compound  space group  method  result
Sr3As14  P21/c  r²SCAN+rVV10 shifted to the HSE06 gap  n (λ = 589 nm, E at 20° to c) 4.25; refractive index n$_b$ at 589 nm 4.36; refractive index at 589 nm in a direction 54° from the a axis 4.60
C$_{12}$H$_{14}$Cl$_2$N$_2$O$_2$  C2/c  r²SCAN+rVV10 shifted to the HSE06 gap  refractive index at 589 nm in a direction 29° from the a axis 1.61; refractive index n$_b$ at 589 nm 1.70; n (λ = 589 nm, E at 47° to c) 1.90